First-principles data

compound	symmetry	functional	result
Fe3Al2Ge3	P-1, No. 2	DFT-r2SCAN	elastic constant C24 27.7 GPa; elastic constant C25 4.0 GPa; elastic constant C26 -10.0 GPa; elastic constant C34 -8.5 GPa; elastic constant C35 7.3 GPa; elastic constant C36 15.3 GPa
U5Re3C8	P4/mbm	DFT-r2SCAN	interband imaginary permittivity ε″ at 0.5 eV 60; interband imaginary permittivity ε″ at 0.75 eV 42; interband imaginary permittivity ε″ at 1 eV 34; interband imaginary permittivity ε″ at 1.25 eV 28; interband imaginary permittivity ε″ at 1.5 eV 25; interband imaginary permittivity ε″ at 2 eV 19
LaGa2Al3	C2/m, No. 12	DFT-r2SCAN	Re εr at 633 nm wavelength -9.7; ε″(633 nm) 29
La2Rh3Bi5	Cmc21, No. 36	DFT-HSE06	calculated Eg^SOC 0.00 eV